- Cu5Ir2 (R-3m): PET-OMat-S (machine-learned potential) elastic constant C44 62.27 GPa, Poisson's ratio (Hill average) 0.310, longitudinal speed of sound in a polycrystal 4.725 km/s, transverse speed of sound in a polycrystal 2.480 km/s, elastic Debye temperature 352.1 K
- Cu3SbTe4 (P-43m): MACE-MPA-0 (machine-learned potential) bulk modulus 45 GPa
- gamma-manganese sulfide, at 1 GPa: DFT-PBEsol (remark: not the ground state) density of states within about 0.2 eV of the Fermi level 0.544 states/eV per atom, mean Fermi velocity 1.982 10⁵ m/s, spin polarisation near the Fermi level -45.41 %, largest spin moment on one atom 4.235 μB, magnetocrystalline anisotropy (positive for an easy axis) -0.010 meV/atom, magnetocrystalline anisotropy per volume (positive for an easy axis) -0.080 MJ/m³ [measured: MnS (wurtzite, P63mc) at ambient pressure: ordered moment = 5 μB (for Mn)]
- ZnHfO3 (R-3): DFT (LDA) (remark: doubtful: it includes the strain energy of another functional's geometry) energy of formation -2.88 eV per atom